HSE06 gives tetragonal Ta5V (P4/mmm) (-3% uniaxial strain along [110]) a volume of 17.2 Å³ per atom. PET-OMAD-S+D3(BJ) (machine-learned potential) predicts that Al5PAs4 (I-4m2) has a volume of 21.8 Å³ per atom.